First-principles data

[HSE06 on r²SCAN geometries] a-InGaZnO4 (cooling rate 3 K/ps), O atom (bonded to 3 In and 1 Ga; 3.13 Å from the defect) at an O vacancy holding two H (charge +2; as one H on metal and a hydroxyl; the missing O was bonded to 2 In and 1 Zn; nearest metals In at 2.1 Å, Zn at 2.1 Å, In at 2.2 Å, Ga at 2.9 Å and Zn at 3.4 Å) (remark: such values missed their lab check; a learned potential made the glass): NQCC C_Q for ¹⁷O = 2.19 MHz
[HSE06+D3(BJ)//r²SCAN+rVV10] Ni_6 on single-layer WS2, lowest form found, unreacted with the surface (remark: the same calculation in r2SCAN+rVV10 missed its lab check; the program warned about an electronic state): cluster binding energy per atom vs. separated adatoms on the surface (positive = bound) = 0.14 eV
[transition-state theory on HSE06-D3(BJ)//r²SCAN+rVV10] a-Si3N4 with 4.3 NH2/nm² and 4.3 NH/nm², reaction [C2H3O2]* + Ru(tmm)(CO)3 → [C2H3O2]Ru(tmm)(CO)2* + CO (Ru(tmm)(CO)3 = tricarbonyl(trimethylenemethane)ruthenium) at a full inhibitor layer of acetic acid (bound by AcOH + NH2* → C2H3O2* + NH3; 4.3 per nm²), less one molecule per cell,, 1.16 nm² cell, gas at 10 Pa (remark: not checked against measurements; an unconfirmed saddle; its edge-sharing tetrahedra may be unusually reactive; one patch of a glass that a learned potential made; the slab has a lower form; with estimated vibrations): log10 of the first-order rate constant for reaction of the adsorbed species, in s⁻¹, at 250 °C = -3.2
[scalar-relativistic r²SCAN] isolated neutral Mg–Os atom pair, lowest electronic state found, relative to the separate atoms (remark: not checked against measurements): pair potential V(r) at r = 0.25 Å = 8631.5 eV, pair potential V(r) at r = 0.3 Å = 5492.8 eV, pair potential V(r) at r = 0.35 Å = 3675.7 eV, pair potential V(r) at r = 0.4 Å = 2560.8 eV, pair potential V(r) at r = 0.45 Å = 1831.1 eV, pair potential V(r) at r = 0.5 Å = 1327.5 eV
[PBEsol on r²SCAN geometries] an extra Li atom in borosilicate glass with four B to 15 Si, charge +1, Fermi level at mid-gap, mean over cells' lowest sites (remark: not checked against measurements; the glass is a bond-switching model): solution energy referenced to bulk Li = -1.56 eV, solution energy relative to an isolated Li atom = -3.23 eV
[HISS] Si, complex of substitutional Au and substitutional In, net spin 2 μB at charge 0 and 1 μB at charge -1 (remark: the spin is unsure): mass-weighted atomic displacement between the relaxed 0 and -1 charge states = 2.40 amu^½ Å, maximum displacement of any atom between the q = 0 and q = -1 geometries = 0.13 Å
[r2SCAN meta-GGA] an extra C atom in amorphous Ti42Si8N50, in one cell, at the highest saddle of the easiest endless path, with nearby atoms N 1.86, Ti 1.98, Ti 2.00, Ti 2.10, Ti 2.50 Å away (remark: a learned potential made the glass): AIM charge of C = -1.09 e, partial atomic volume Ω_C (rough estimate) = 5.9 Å3, maximum host-atom displacement d_max (found for titanium) = 1.40 Å
[r²SCAN+rVV10//rev-vdW-DF2] surface-bound CH3C(CH)(CH3)N on (10-11)-oriented hexagonal MoSi2 with silicon termination (remark: the same calculation in rev-vdW-DF2 missed its lab check): E_form (ref. CH4(g), NH3(g), H2(g)) = 2.84 eV
[transition-state theory on optB88-vdW//r²SCAN+rVV10] amorphous HfO2 with 6.7 OH per 100 Å² of surface, tetrakis(dimethylamido)hafnium adsorbed on a full inhibitor layer of acetic acid (bound by AcOH + OH* → C2H3O2* + H2O; 6.7 per nm²), 1.19 nm² cell, gas at 10 Pa (remark: not checked against measurements; one patch of a glass that a learned potential made; with estimated vibrations): log₁₀ of the equilibrium fractional surface coverage of the undissociated molecule at 250 °C, reactions excluded = -11.1
[PBEsol ΔSCF on r²SCAN+rVV10 geometries] gaseous (N,N'-diisopropylacetamidinato)copper dimer ([Cu(iPr-amd)]2), C atom (bonded to H, N and 2 C; one of 4 alike), isolated molecule (remark: its lab check passed, but lacked some of these elements): EB(C 1s) (E_vac = 0, calibrated to one experimental line) = 290.89 eV, C 1s chemical shift referenced to the carbon atom bonded to 4 H in the free CH4 molecule = 0.05 eV
[r²SCAN+rVV10] monoclinic (P21/c) ZrO2, clamped to the polar phase's (001) plane at +3% biaxial strain, in its own lowest orientation: beta angle of the monoclinic unit cell = 99.5 °, cell volume divided by the number of cation sites = 35.68 Å3, (σxx + σyy)/2 with z along the plane normal, tensile positive = 3.8 GPa
[PBE0-D3(BJ)] gas-phase reaction MnCp(CO)2(CNMe) → MnCp(CO)2 + CNMe, CNMe: methyl isocyanide (remark: this method missed its lab check; a ground state's spin is unsure): bond strength as the dissociation enthalpy at T = 298 K = 194.4 kJ mol⁻¹, ΔS(298 K, 1 bar) for the reaction = 173 J/(mol K)